Computed values

Re [P63/mmc], H migration by the interstitial mechanism, no tunneling, in the fastest direction, along [001] | RPBE + harmonic transition-state theory on rescaled r²SCAN geometries and vibrations (remark: the same calculation in r2SCAN missed its lab check on activation energies) | log10 of the diffusion coefficient in m²/s at 100 °C: -13.5 | log10 of the diffusion coefficient in m²/s at 400 °C: -10.2 | log10 of the diffusion coefficient in m²/s at 800 °C: -8.8 | apparent activation energy of the diffusion coefficient at 400 °C: 0.53 eV | base-10 logarithm of the Arrhenius prefactor for diffusion in m²/s at 400 °C: -6.3
diamond cubic elemental silicon, substitutional Ti atom | r²SCAN (remark: may be far off, from a poor partition) | Bader charge of the Ti atom in charge state 0: 1.28 e
bare Ru(0001), reaction [C2H5O]* + Hf(MeCp)2Me(OMe) → Me* + [C2H5O]Hf(MeCp)2(OMe) (Hf(MeCp)2Me(OMe) = methoxo(methyl)bis(methylcyclopentadienyl)hafnium) at a full inhibitor layer of ethanol (bound by EtOH → C2H5O* + ½ H2; 5.7 per nm²), 1.57 nm² cell | rev-vdW-DF2//r²SCAN+rVV10 (remark: not checked against measurements) | reaction energy from the separated reactants to the adsorbed products: -0.17 eV
B2 LaMg [Pm3̄m], r2SCAN structure | LAK + Boltzmann transport with a constant mean free path (remark: the same calculation in r2SCAN missed its lab check) | apparent Hall density at T = 295 K based on the magnitude of the average RH: 7.35 ×10²² cm⁻³ | 295 K Hall mobility per nm of MFP: 0.529 cm²/(V s)